Calculated properties

Q: What does DFT (LDA) give for Rh3IrAl4 (P4/mmm)?
A: The calculated band gap is 0.00 eV.

Q: What does PBEsol+DMFT give for CuSiF₆ (P-31c, no. 163)?
A: The calculated band gap is 6.81 eV.

Q: What does DFT (LDA) give for CoCu₄Al₇ (Cmm2, no. 35) (at a pressure of 16 GPa)?
A: The calculated band gap is 0.00 eV.

Task: estimate the r²SCANh result for MgAsF5 (Immm).
Answer: calculated band gap 3.14 eV

Q: What does DFT-r2SCAN give for TiZrN2 (C2/m)?
A: The calculated band gap is 0.00 eV.

Q: What does DFT-HSE06 give for PbSnMgSe₃ (Imm2, no. 44)?
A: The calculated band gap is 0.77 eV.

Task: estimate the DFT-r2SCAN result for Hf₂Ir₂CoNiAl₂ (P-4m2, no. 115) (uniaxial ε_[100] = +2%, ε⊥ = 0).
Answer: calculated band gap 0.00 eV

Task: estimate the DFT-HSE06 result for GeAs₄STe₆ (P-3m1, no. 164).
Answer: calculated band gap 0.49 eV

Task: estimate the DFT-PBEsol result for Pd₆NiSn (P4/mmm, no. 123).
Answer: calculated band gap 0.00 eV

Q: What does DFT-PBEsol give for C₄H₃FeO₄P (Cc, no. 9)?
A: The calculated band gap is 3.36 eV.

Task: estimate the r²SCANh result for C₁₆H₂₂S₈ (P-1, no. 2).
Answer: calculated band gap 1.61 eV

When unstrained SnBr2 (Pnma) is measured, the band gap is 3.4 eV.
Task: estimate the GW (G0W0@r²SCAN) result for SnBr₂ (Pnma, no. 62) (-1.5% uniaxial deformation along [001]).
Answer: calculated band gap 3.57 eV

Task: estimate the DFT-HSE06 result for Ag3InGa2Se6 (I-4).
Answer: calculated band gap 1.24 eV

Q: What does DFT-HSE06 give for YAuOS (Cmme)?
A: The calculated band gap is 1.18 eV.

Task: estimate the DFT-HSE06 result for CeNiCd (P-62m, no. 189).
Answer: calculated band gap 0.00 eV

Task: estimate the LDA (VWN) result for UNi₄Al (F-43m, no. 216).
Answer: calculated band gap 0.00 eV

Q: What does rev-vdW-DF2 give for YCl3 (Pmmn)?
A: The calculated band gap is 3.31 eV.

Task: estimate the DFT-HSE06 result for NaCrSe₂ (P-3m1, no. 164).
Answer: calculated band gap 1.42 eV

Q: What does DFT-HSE06 give for TiReTe₄ (Pmmn, no. 59)?
A: The calculated band gap is 0.00 eV.

Task: estimate the DFT-PBEsol result for Hf₂TiO (Cc, no. 9) (cell parameters taken from Hf₂ZrO).
Answer: calculated band gap 0.00 eV

Q: What does DD-RSH-CAM give for CsBrI₆ (R-3m, no. 166)?
A: The calculated band gap is 2.06 eV.

Q: What does r²SCAN-L give for MgPd₂Si₂ (Cmcm, no. 63)?
A: The calculated band gap is 0.00 eV.

Task: estimate the DFT-HSE06 result for TlNiInF₆ (P312, no. 149) (remark: doubtful: the k-points may have missed a band edge, or a crossing of bands).
Answer: calculated band gap 5.22 eV

Measurements on unstrained SiO2 (α-quartz, P3121) find a band gap of 8.9 eV.
Task: estimate the HSE06@PBE result for SiO2 (P6222) (-1.6% uniaxial strain along [0001]).
Answer: calculated band gap 7.55 eV

Task: estimate the DFT-HSE06 result for Sr4MgZn3Ge4 (Pmm2).
Answer: calculated band gap 0.00 eV

Q: What does DFT-r2SCAN give for YInAl₂N₄ (C2/m, no. 12)?
A: The calculated band gap is 2.38 eV.

Q: What does DFT-HSE06 give for Co₄Pt₃Mn₂ (C2/m, no. 12) (ε_biax = -3.6% in the (001) plane)?
A: The calculated band gap is 0.00 eV.

Task: estimate the DFT-HSE06 result for Co₄RhVS₈ (R3m, no. 160).
Answer: calculated band gap 0.00 eV

Q: What does DFT-PBEsol give for ordered Hf₀.₅Ti₀.₅Rh₃ (P4/mmm, no. 123) (ε_biax = -2.4% in the (001) plane)?
A: The calculated band gap is 0.00 eV.

Q: What does DFT-PBEsol give for AgIn (P4mm, no. 99) (input structure: Cmm2, No. 35)?
A: The calculated band gap is 0.00 eV.

Q: What does DFT-HSE06 give for CuMg2GaTe4 (I-42m)?
A: The calculated band gap is 1.88 eV.

Task: estimate the DFT-HSE06 result for CsInCuSe2 (Cmme).
Answer: calculated band gap 0.00 eV